When In1 Ru4 Zr5 in P4/mmm is calculated with PET-OMat-S (machine-learned potential), the formation energy is -0.55 eV/atom.
When Hg1 Mg2 S2 Te1 in Imm2 is calculated with r2SCAN meta-GGA (remark: doubtful: it includes the strain energy of another functional's geometry), the formation energy is -1.05 eV/atom.
We ran r2SCAN meta-GGA on Cs4 O4 Pt1 in C2/m and found that its formation energy is -1.21 eV/atom.
We ran PET-MAD-S 1.6 (machine-learned potential) on Pt3 Zr5 in P-4m2 and found that its formation energy is -0.74 eV/atom.
We ran LDA+SOC on Si1 Te2 in P6_3/mmc and found that its formation energy is 0.19 eV/atom.
We ran optB88-vdW on Mo1 S3 Se1 Ti1 in R3m (remark: doubtful: it includes the strain energy of another functional's geometry) and found that its formation energy is -1.11 eV/atom.
We ran PET-OMAD-S (machine-learned potential) on In1 Sn1 Ti6 in Pmm2 and found that its formation energy is -0.26 eV/atom.
When Ta3NbSn2Se12 in P1 is calculated with r2SCAN meta-GGA (remark: doubtful: it includes the strain energy of another functional's geometry), the formation energy is -0.62 eV/atom.
When Ca1 Ge4 La1 Rh4 in P4/mmm is calculated with r2SCAN meta-GGA (remark: doubtful: it includes the strain energy of another functional's geometry), the formation energy is -0.92 eV/atom.
We ran GGA-PBEsol on Ge1 P4 Si1 Zn2 in I-4 and found that its formation energy is -0.27 eV/atom.
In experiments on ZnP2 (phase not stated), the formation enthalpy is -24.3 kcal/mol (298 K). When ZnP2 in R3m is calculated with HSE06 hybrid DFT (remark: doubtful: it includes the strain energy of another functional's geometry), the formation energy is 0.22 eV/atom.
We ran GGA-PBEsol on Mn1 Pt1 Ti1 Tl1 in F-43m (remark: doubtful) and found that its formation energy is -0.08 eV/atom.
When Hf6 Pb2 Rh1 in P-62m is calculated with r²SCAN+rVV10 (remark: doubtful: it includes the strain energy of another functional's geometry), the formation energy is -0.32 eV/atom.
When Al5 Co1 Ir1 Ta1 in P1 is calculated with MACE-MPA-0 (machine-learned potential) (remark: doubtful: it relaxed to a cell whose proportions differ from the given one's by over 8%), the formation energy is -0.40 eV/atom.
When Cu1 O6 Si2 Zn1 in R3 is calculated with GGA-PBEsol, the formation energy is -2.05 eV/atom.
We ran r²SCAN+SOC on As1 Sc5 Te4 in Immm and found that its formation energy is -1.36 eV/atom.
When Co3 Cu1 Ta1 V1 in R3m is calculated with HSE06 hybrid DFT (remark: doubtful: the cells may be in different spin or electronic states, so their differences needn't come from the stated change), the formation energy is 0.44 eV/atom.
When Ca2MgO3 in P-3m1 is calculated with GGA-PBEsol, the formation energy is -2.92 eV/atom.
We ran GGA-PBEsol on Ag2 Ba3 P4 in C2/m and found that its formation energy is -0.77 eV/atom.
We ran TM on Bi2 S1 Sr4 in I4/mmm (remark: doubtful: it includes the strain energy of another functional's geometry) and found that its formation energy is -1.23 eV/atom.
We ran GGA-PBEsol on Ge2 O8 Si1 Sn1 in P-4 and found that its formation energy is -1.83 eV/atom.
When Ga4 Ge4 S1 Te3 in Pm is calculated with DFT-LDA (remark: doubtful: it includes the strain energy of another functional's geometry), the formation energy is -0.25 eV/atom.
We ran DFT-LDA on Fe5Hg in Cmmm (remark: doubtful: it includes the strain energy of another functional's geometry) and found that its formation energy is 0.24 eV/atom.
When Cd3 Fe1 Ir4 in P4/mmm is calculated with MACE-MPA-0 (machine-learned potential), the formation energy is 0.29 eV/atom.
We ran GGA-PBEsol on Co3 Fe1 Ti4 in P4/mmm and found that its formation energy is -0.43 eV/atom.
We ran HSE06 hybrid DFT on In5Al3P4Sb4 in R3m and found that its formation energy is -0.29 eV/atom.
When Al4 Ge1 S10 Zr1 in Amm2 is calculated with GGA-PBEsol, the formation energy is -0.91 eV/atom.
We ran MACE-MPA-0 (machine-learned potential) on Fe1 Ge2 Lu1 in Cmcm and found that its formation energy is -0.40 eV/atom.
When Cd5Sn3 in P4/mmm is calculated with GGA-PBEsol, the formation energy is 0.04 eV/atom.
We ran r2SCAN meta-GGA on Hg1 Pb2 Sn1 Te4 in R-3m and found that its formation energy is -0.31 eV/atom.
When O4 Pb3 Zn1 in Amm2 is calculated with HSE06 hybrid DFT, the formation energy is -0.90 eV/atom.
We ran BLYP on Cu2 O4 Sn1 Zn1 in P-1 (P-1 order) (remark: doubtful: it includes the strain energy of another functional's geometry) and found that its formation energy is -1.10 eV/atom.